DD-PBE0 on HSE06 geometries run on C [Fd-3m], Os on C's site, charge -1, spin 1/2, about C3v symmetry, nucleus: C with 4 C at 1.49 to 1.56 Å, 2.7 Å from the atom with the most spin, mean of 3 alike finished: isotropic HFCC for ¹³C = 15.4 MHz, b(¹³C) (where A∥ = a + 2b) = 1.17 MHz, spin density integrated over the atom's Voronoi cell = 0.022 electrons